DFT results

Task: estimate the TM result for the Lu_Sc defect (5-fold site) in Sc₅Te₃ (P3̄1m) (1 of 30 replaced).
Answer: density of states N(E) averaged over approximately E_F ± 0.4 eV 0.861 states/eV per atom

Task: estimate the HSE06 result for the v_In× defect in Cs₂RbInI₄ (P2/m) (32-atom supercell, referenced to the pure elements) (remark: doubtful: it includes the strain energy of another functional's geometry).
Answer: E_form 1.52 eV

Task: estimate the HSE06 result for MoCrAs2P2 (Cm).
Answer: volume 14.4 Å^3/atom

Q: What does r2SCAN+D3(BJ) give for TaMoSe4 (Cm)?
A: The unit-cell edge length a is 13.01 Å, the length of lattice vector b is 3.379 Å, the length of lattice vector c is 11.69 Å, the volumetric mass density is 7.749 g cm⁻³, the ⟨d_NN⟩ is 2.544 Å and the lattice parameter β (conventional cell) is 98.77 degrees.

Task: estimate the r2SCAN result for Ba₂IrCuS₅O (Cm) (remark: doubtful: it includes the strain energy of another functional's geometry).
Answer: ΔH_mix relative to Ba₂IrCuO₆ (I4/m) and Ba₂IrCuS₆ (I4/m) 84.87 meV atom⁻¹

Q: What does r2SCAN give for Mn5Si3-type Zr5Si3 (P63/mcm)?
A: The density of states N(E) averaged over approximately E_F ± 0.4 eV is 0.466 states/eV per atom.

Task: estimate the vdW-DF result for the Bi_Zn defect in KZnB₃O₆ (P1̄) (1 of 4 replaced).
Answer: calculated max. energy gap near E_F 2.309 eV and calculated E_LUMO − E_HOMO 0.926 eV

Q: What does r2SCAN give for Ag3Cu7 (P4/mmm)?
A: The unit-cell edge length a is 2.865 Å, the length of lattice vector c is 16.10 Å, the volumetric mass density is 9.657 g cm⁻³, the ⟨d_NN⟩ is 2.546 Å and the minimum interatomic distance is 2.459 Å.

Q: What does TM give for a two-dimensional structure of CoI₃ (R3̄) (1-layer slab) (remark: doubtful)?
A: The conduction-band effective mass is 7.33 m_e.

Q: What does HSE06 give for SrSO₂ (Aea2)?
A: The calculated VBM–CBM gap is 3.56 eV.

Q: What does PBEsol give for Mn₄FeAl₅ (P4/mmm)?
A: The density of states N(E) averaged over approximately E_F ± 0.2 eV is 0.723 states/eV per atom, the spin polarization near the Fermi level is -21.29 %, the Hill shear modulus is 71.05 GPa, the E_VRH is 181.1 GPa, the c11 is 279.0 GPa and the c12 is 76.95 GPa.

Task: estimate the r2SCAN+rVV10 result for the Al_Fe defect (site 2 of 3) in ScFe₃ (R3̄m) (11.1% Al doping).
Answer: density of states N(E) averaged over approximately E_F ± 0.4 eV 0.608 states/eV per atom, spin polarization near the Fermi level -31.32 %, net spin magnetisation per cell 15.98 μ_B and maximum site-projected spin moment 2.723 μ_B